Simulation summary

PBEsol predicts that ordered Al0.75In0.25O (space group No. 38) has a directionally averaged hole effective mass (harmonic mean) of 0.955 m0 and a highest zone-center phonon frequency of the computed cell of 700.4 cm⁻¹.

LDA predicts that a 2D form of SnSe (space group No. 11) (2-layer stack) (remark: doubtful: the cells may differ in a second way, such as a distortion that only some of them made, so their differences needn't come from the stated change) has a directionally averaged hole effective mass (harmonic mean) of 0.144 m0.

HSE06 predicts that LiRaFeF6 (space group No. 149) (remark: doubtful) has a directionally averaged hole effective mass (harmonic mean) of 4.502 m0.

TASK predicts that ilmenite-type CuVO3 (space group R-3) (remark: doubtful) has a directionally averaged hole effective mass (harmonic mean) of 2.942 m0.